Crystal & Space group & System & Method & Remark & Result & experiment \\
\hline
Ti$_2$Mn$_3$Si & No. 194 & neutral vacancy on the manganese sublattice (VMn), 36 atoms/cell & HSE06 hybrid DFT & - & N(E) within ~0.4 eV of E$_F$ 0.564 states/eV per atom & - \\
VRh & No. 123 & (1 1 0)-oriented surface, slab thickness = 9.5 Å & BEEF-vdW & - & E$_{vac}$ − E$_F$ 4.70 eV & - \\
In$_3$NAsSb & No. 8 & - & r²SCAN+SOC & doubtful: it includes the strain energy of another functional's geometry & enthalpy of formation -0.09 eV/atom & - \\
gallium niobate (GaNbO$_4$) & No. 12 & substitutional selenium on the oxygen site (SeO) (site 1 of 4), 1-in-24 replacement & HSE06 hybrid DFT & - & unit-cell edge length a 13.01 Å; lattice constant b 3.764 Å; cell length c 6.653 Å; average distance from the impurity site to the 2 nearest atoms 2.363 Å; volumetric strain based on volume per atom 4.006 % & - \\
Ag$_2$Sn$_3$Se$_8$ & No. 12 & substitutional aluminum on the tin site (AlSn) (site 2 of 2), 1-in-6 replacement & r2SCAN meta-GGA & - & substitution energy E$_{sub}$ -0.76 eV & - \\
Co$_2$PdNi$_6$ & No. 12 & - & DFT (PBEsol) & - & lowest zone-centre optic mode frequency (negative when imaginary) 122.9 cm-1 & - \\
TiSbSe & No. 71 & - & DFT (PBEsol) & - & N(E) within ~0.4 eV of E$_F$ 0.348 states/eV per atom & - \\
indium monotelluride (InTe) & No. 225 & substitutional iodine on the tellurium site (ITe), 1-in-16 replacement & r²SCAN+D4 & - & N(E) within ~0.4 eV of E$_F$ 0.450 states/eV per atom & - \\
CsCo2Se2 & I4/mmm & Te substituting for Se, 1 in 10 & BEEF-vdW & doubtful: it includes the strain energy of another functional's geometry & substitution energy E$_{sub}$ 0.51 eV & - \\
Co2BiO6 & P-31m & (11-20) surface, 9.7 Å film & DFT (PBEsol) & - & E$_{vac}$ − E$_F$ 6.26 eV & - \\
Fe$_2$NiAl$_3$ & No. 123 & - & PBEsol+SOC & - & N(E) within ~0.4 eV of E$_F$ 0.803 states/eV per atom; largest on-site spin moment 0.470 μB; maximum absolute local orbital moment 0.030 μB & - \\
Mg$_6$LaIn$_2$ & No. 123 & substitutional gallium on the indium site (GaIn), 1-in-8 replacement & r2SCAN meta-GGA & - & N(E) within ~0.4 eV of E$_F$ 0.371 states/eV per atom & - \\
CaMnGe$_2$O$_7$ & No. 5 & substitutional fluorine on the oxygen site (FO) (site 2 of 4), 1-in-21 replacement & HSE06 hybrid DFT & - & unit-cell edge length a 6.775 Å; lattice constant b 8.521 Å; cell length c 4.722 Å; volumetric strain based on volume per atom 3.261 % & - \\
D023 MgAg$_3$ & - & (1 0 0)-oriented surface, slab thickness = 10.2 Å & r2SCAN meta-GGA & doubtful & N(E) within ~0.2 eV of E$_F$ 0.360 states/eV per atom & - \\
WNbTa$_4$P$_6$ & #44 & neutral phosphorus vacancy (next to 2 Nb, 3 Ta and 1 W), 36-atom supercell & optPBE-vdW & - & N(E) within ~0.4 eV of E$_F$ 0.346 states/eV per atom & - \\
Pd3B & Pnma & Ni substituting for Pd (14-fold site), 1 in 24 & r2SCAN meta-GGA & - & unit-cell edge length a 5.460 Å; lattice constant b 7.610 Å; cell length c 4.845 Å; average distance from the impurity site to the 2 nearest atoms 2.068 Å; volumetric strain based on volume per atom -0.993 % & - \\
FeSi2 & P4/mmm & - & PBEsol+DMFT & - & largest lasting magnetic moment of any d shell in the paramagnetic regime 0.190 μB; maximum instantaneous local moment of a d shell 1.573 μB & - \\
ordered Sn$_{0.1875}$Si$_{0.3125}$Ge$_{0.5}$ & No. 6 & substitutional boron on the silicon site (BSi) (site 3 of 5), 1-in-10 replacement & PET-OMAD-S (machine-learned potential) & - & substitution energy E$_{sub}$ 0.93 eV & - \\
Nb$_3$W$_2$Mo$_4$ & No. 164 & - & DFT (PBEsol) & - & lowest zone-centre optic mode frequency (negative when imaginary) 118.7 cm-1 & - \\
Sr$_2$CaP$_4$ & No. 43 & (0 1 0)-oriented surface, slab thickness = 4.3 Å & HSE06 hybrid DFT & - & E$_{surf}$ 0.54 J m-2 & - \\
Y$_4$Ru$_3$Ni & No. 139 & (1 0 0)-oriented surface, slab thickness = 9.5 Å & r2SCAN meta-GGA & - & E$_{surf}$ 1.61 J m-2 & - \\
CdHg$_2$Te$_3$ & No. 36 & - & HSE06 hybrid DFT & - & enthalpy of formation -0.37 eV/atom & - \\
platinum monosulfide (PtS) & No. 84 & substitutional scandium on the platinum site (ScPt) (site 2 of 3), 1-in-16 replacement & DFT (PBEsol) & - & calculated widest DOS gap near the Fermi level E$_F$ 0.246 eV; calculated HOMO-LUMO gap 0.000 eV & undoped PtS (tetragonal, B17, P42/mmc): optical gap 0.8 eV (polycrystal) \\
YAuO & No. 129 & substitutional zirconium on the yttrium site (ZrY), 1-in-8 replacement & r²SCAN+SOC & - & substitution energy E$_{sub}$ 0.70 eV & - \\
ScZr$_2$InN & No. 123 & neutral vacancy on the nitrogen sublattice (VN), 30-atom simulation cell, with respect to the elemental phases & r2SCAN meta-GGA & - & formation energy 4.19 eV & - \\
NH$_4$At & No. 215 & - & r2SCAN meta-GGA & - & hole effective mass (harmonic mean over directions) 0.785 m_0 & - \\
LiScPdSn & No. 216 & (1 1 0)-oriented surface, slab thickness = 4.6 Å & MGGAC & - & electron affinity (EA) 2.69 eV & - \\
Sn$_4$PtS$_5$Se$_5$ & No. 8 & ultrathin sheet, 2 ML & rSCAN & doubtful & electron affinity (EA) 5.15 eV & - \\
La$_5$Ir$_2$Zn$_5$ & No. 12 & (1 0 0)-oriented surface, slab thickness = 17.2 Å & HSE06 hybrid DFT & - & N(E) within ~0.2 eV of E$_F$ 0.700 states/eV per atom & - \\
LuBiO$_4$ & No. 13 & (0 0 1)-oriented surface, slab thickness = 8.1 Å & DFT (PBEsol) & - & ionization energy 7.35 eV & - \\
Rb2PoBr6 & I4/m & neutral Br vacancy (3-fold site), 36-atom cell & r2SCAN meta-GGA & - & calculated widest DOS gap near the Fermi level E$_F$ 1.226 eV; calculated HOMO-LUMO gap 0.958 eV & - \\
LaAuSTe & No. 166 & ultrathin sheet, 1 monolayer & HSE12s & doubtful & calculated energy band gap 0.54 eV & - \\